Computed values

monoclinic HfO₂ (P2₁/c, No. 14), W–O complex (W_Hf–Oᵢ), charge state -1, total spin 1/2, approximate point group C1 by r²SCAN on HSE06 geometries → integrated spin density summed over all Hf sites 0.03 electrons, integrated spin density summed over all O sites 0.22 electrons, integrated spin density summed over all W sites 0.75 electrons